First-principles data

| crystal | case | method | remark | ground-state QTAIM charge of Zn [e] | q_Bader(Zn) with the core hole (hole charge included) [e] |
|---|---|---|---|---|---|
| pristine surface of amorphous InGaZnO₄ | surface Zn atom (bonded to 3 O, and to N of the adsorbate; 1.4 Å below the adsorbate-free surface's top heavy atom) beside intact adsorbed Ta(NMe2)5, adsorption density 0.86 nm⁻² | r²SCAN on r²SCAN+rVV10 geometries | one small patch, and a learned potential made the glass; partly dissociated, with a bond stretched by over 18%; at best metastable, as a reacted form is lower; a bond of the surface opens | 1.25 | 1.82 |
| clean wurtzite ZnO(101̄0) | surface Zn atom (bonded to 3 O; 0.3 Å below the surface's top heavy atom; one of 8 alike) | r²SCAN on r²SCAN+rVV10 geometries | - | 1.22 | 1.78 |